First-principles data

| formula | symmetry | system | functional | intrinsic resistivity at 300 K [μΩ·cm] |
|---|---|---|---|---|
| monoclinic TaW₂Nb | Pm | in the unit cell of TaW₂Mo | r²SCAN | 6.6 |